Simulation summary

DFT-r2SCAN run on Pb4O2TeSe in No. 38 finished: enthalpy of formation = -0.75 eV per atom